formula & system & functional & remark & result \\
\hline
bare (100) face of TiN & reaction EtOH → OEt* + H* (by O-H scission, with the H going to the surface's N; EtOH = ethanol), 1.16 nm² slab cell, gas phase at 10 Pa & transition-state theory on optB88-vdW//r2SCAN+rVV10 & r2SCAN+rVV10 missed its lab check on sticking probabilities; the product can fall back, so it assumes a further step that takes 1 s & log10 of the net turnover frequency in s⁻¹ at 150 °C, neglecting competing reactions -3.5; log10 of the net turnover frequency in s⁻¹ at 250 °C, neglecting competing reactions -5.2; log10 of the net turnover frequency in s⁻¹ at 350 °C, neglecting competing reactions -6.4; log10 of the net turnover frequency in s⁻¹ at 450 °C, neglecting competing reactions -7.2 \\
Ru(0001) surface covered by a quarter monolayer of oxygen on hcp sites in a (2×2) pattern & reaction MoO2Cl2 → MoOCl2* + O*, 1.01 nm² slab cell, gas phase at 10 Pa & transition-state theory on optB88-vdW//r2SCAN+rVV10 & r2SCAN+rVV10 missed its lab check on sticking probabilities; a higher saddle may lie on the way; the product can fall back, so it assumes a further step that takes 1 s; with estimated vibrations & log10 of the net turnover frequency in s⁻¹ at 150 °C, neglecting competing reactions -5.2; log10 of the net turnover frequency in s⁻¹ at 250 °C, neglecting competing reactions -4.2; log10 of the net turnover frequency in s⁻¹ at 350 °C, neglecting competing reactions -3.4; log10 of the net turnover frequency in s⁻¹ at 450 °C, neglecting competing reactions -3.3 \\
amorphous Al$_2$O$_3$ with 7.2 OH/nm² & reaction OH* + EtSH → SEt* + H2O (EtSH = ethanethiol), 1.11 nm² slab cell, gas phase at 10 Pa & transition-state theory on ωB97M-V//r2SCAN+rVV10 & r2SCAN+rVV10 missed its lab check on sticking probabilities; an unconfirmed saddle; one patch of a glass that a learned potential made; other bonds change too; the slab has a lower form; with estimated vibrations & log10 of the net turnover frequency in s⁻¹ at 150 °C, neglecting competing reactions -9.2; log10 of the net turnover frequency in s⁻¹ at 250 °C, neglecting competing reactions -6.8; log10 of the net turnover frequency in s⁻¹ at 350 °C, neglecting competing reactions -5.2; log10 of the net turnover frequency in s⁻¹ at 450 °C, neglecting competing reactions -4.1 \\
Cu2O(100) with 5.6 bridging OH per nm² (a model of copper's native oxide), carrying the product of Ru(EtCp)2 → C14H17Ru* + H* (by C-H scission, and then H2O leaves to the gas, taking the surface's OH with it) & reaction Ru(EtCp)(C7H8)* + H2 → RuH(C7H8)* + EtCpH, 1.43 nm² cell, gas at 10 Pa & transition-state theory on rev-vdW-DF2//r2SCAN+rVV10 & not checked against measurements; the precursor's own reaction is doubtful; the reference surface relaxed to a lower form; the surface rearranged as it relaxed & log10 of the net turnover frequency in s⁻¹ at 150 °C, neglecting competing reactions -20.7; log10 of the net turnover frequency in s⁻¹ at 250 °C, neglecting competing reactions -15.2; log10 of the net turnover frequency in s⁻¹ at 350 °C, neglecting competing reactions -11.6; log10 of the net turnover frequency in s⁻¹ at 450 °C, neglecting competing reactions -9.3 \\
amorphous Si3N4 with 4.3 NH2 and 4.3 NH per nm² & reaction N-H* + Ru(tmm)(CO)3 → N-Ru(CO)3(tmm·H)* (Ru(tmm)(CO)3 = tricarbonyl(trimethylenemethane)ruthenium) at a full inhibitor layer of CF3COOH (bound by CF3COOH + NH2* → C2O2F3* + NH3; 3.4 per nm²), less one molecule per cell,, 1.16 nm² cell, gas at 10 Pa & transition-state theory on r2SCAN+rVV10 & not checked against measurements; from a constrained structure, not a true saddle; its edge-sharing tetrahedra may be unusually reactive; one patch of a glass that a learned potential made; the product can fall back, so it assumes a further step that takes 1 s; the slab has a lower form; the true top may be higher; with estimated vibrations & log10 of the net turnover frequency in s⁻¹ at 150 °C, neglecting competing reactions -13.3; log10 of the net turnover frequency in s⁻¹ at 250 °C, neglecting competing reactions -13.4; log10 of the net turnover frequency in s⁻¹ at 350 °C, neglecting competing reactions -13.4 \\
amorphous HfO$_2$ with 6.7 OH/nm² & reaction O-H* + MoO2Cl2 → O-MoO2Cl* + HCl at a full inhibitor layer of acetylacetone (enol) (bound by Hacac + OH* → C5H7O2* + H2O; 3.3 per nm²), 1.19 nm² slab cell, gas phase at 10 Pa & transition-state theory on r2SCAN+rVV10 & not checked against measurements; from a constrained structure, not a true saddle; one patch of a glass that a learned potential made; with estimated vibrations & log10 of the net turnover frequency in s⁻¹ at 250 °C, neglecting competing reactions -2.8; log10 of the net turnover frequency in s⁻¹ at 400 °C, neglecting competing reactions -2.4; log10 of the net turnover frequency in s⁻¹ at 550 °C, neglecting competing reactions -2.1 \\
clean Mo(110) surface & reaction acetone → C3H5O* + H* (by C-H scission), 1.12 nm² slab cell, gas phase at 10 Pa & transition-state theory on r2SCAN+rVV10 & this method missed its lab check on sticking probabilities; the adsorbed molecule has a nearly broken bond & log10 of the net turnover frequency in s⁻¹ at 150 °C, neglecting competing reactions 4.5; log10 of the net turnover frequency in s⁻¹ at 250 °C, neglecting competing reactions 4.5; log10 of the net turnover frequency in s⁻¹ at 350 °C, neglecting competing reactions 4.4; log10 of the net turnover frequency in s⁻¹ at 450 °C, neglecting competing reactions 4.4 \\
clean W(110) surface & reaction [C2H3O2]* + MoO2Cl2 → Cl* + [C2H3O2]MoO2Cl* at a full inhibitor layer of acetic acid (bound by AcOH → C2H3O2* + ½ H2; 7.4 per nm²), 1.48 nm² slab cell, gas phase at 10 Pa & transition-state theory on rev-vdW-DF2//r2SCAN+rVV10 & not checked against measurements; an unconfirmed saddle; the adsorbed precursor is ionized, so this holds only at about one per cell; the product can fall back, so it assumes a further step that takes 1 s; with estimated vibrations & log10 of the net turnover frequency in s⁻¹ at 250 °C, neglecting competing reactions -22.3; log10 of the net turnover frequency in s⁻¹ at 400 °C, neglecting competing reactions -20.5; log10 of the net turnover frequency in s⁻¹ at 550 °C, neglecting competing reactions -19.3 \\
clean Co(0001) surface & reaction Hf(NMe2)4 → Hf(NMe2)3* + NMe2* (Hf(NMe2)4 = tetrakis(dimethylamido)hafnium) at a full inhibitor layer of acetic acid (bound by AcOH → C2H3O2* + ½ H2; 6.8 per nm²), less one molecule per cell,, 1.47 nm² slab cell, gas phase at 10 Pa & transition-state theory on r2SCAN+rVV10 & not checked against measurements; from a constrained structure, not a true saddle; the product can fall back, so it assumes a further step that takes 1 s; the top may be a constrained point on the way into the layer; with estimated vibrations & log10 of the net turnover frequency in s⁻¹ at 150 °C, neglecting competing reactions -11.9; log10 of the net turnover frequency in s⁻¹ at 250 °C, neglecting competing reactions -13.2; log10 of the net turnover frequency in s⁻¹ at 350 °C, neglecting competing reactions -14.0 \\
clean Cu(111) surface & reaction Ru(tmm)(CO)3 → Ru(tmm)(CO)2* + CO* (Ru(tmm)(CO)3 = tricarbonyl(trimethylenemethane)ruthenium) at a full inhibitor layer of iodoethane (bound by EtI → C2H5* + I*; 2.7 per nm²), less one molecule per cell,, 1.48 nm² slab cell, gas phase at 10 Pa & transition-state theory on optB88-vdW//r2SCAN+rVV10 & not checked against measurements; the inhibitors move aside, over an unknown barrier; the product can fall back, so it assumes a further step that takes 1 s; with estimated vibrations & log10 of the net turnover frequency in s⁻¹ at 150 °C, neglecting competing reactions -4.2; log10 of the net turnover frequency in s⁻¹ at 250 °C, neglecting competing reactions -5.9; log10 of the net turnover frequency in s⁻¹ at 350 °C, neglecting competing reactions -7.0 \\
2×1 reconstruction of the Si$_{0.5}$Ge$_{0.5}$ (100) surface terminated with one hydrogen per dimerized atom & reaction Si-H* + HfCl4 → Si-Cl* + HfHCl3, 1.22 nm² slab cell, gas phase at 10 Pa & transition-state theory on HSE06-D3(BJ)//r2SCAN+rVV10 & r2SCAN+rVV10 missed its lab check on sticking probabilities; one random arrangement of the alloy & log10 of the net turnover frequency in s⁻¹ at 150 °C, neglecting competing reactions -7.6; log10 of the net turnover frequency in s⁻¹ at 250 °C, neglecting competing reactions -5.3; log10 of the net turnover frequency in s⁻¹ at 350 °C, neglecting competing reactions -4.2; log10 of the net turnover frequency in s⁻¹ at 450 °C, neglecting competing reactions -3.5 \\
amorphous SiO2 with 4.1 F per nm² & reaction F* + aniline → NHPh* + HF, 1.45 nm² cell, gas at 10 Pa & transition-state theory on r2SCAN+rVV10 & this method missed its lab check on sticking probabilities; one patch of a glass that a learned potential made; the slab has a lower form & log10 of the net turnover frequency in s⁻¹ at 150 °C, neglecting competing reactions -9.4; log10 of the net turnover frequency in s⁻¹ at 250 °C, neglecting competing reactions -7.9; log10 of the net turnover frequency in s⁻¹ at 350 °C, neglecting competing reactions -6.8; log10 of the net turnover frequency in s⁻¹ at 450 °C, neglecting competing reactions -5.9 \\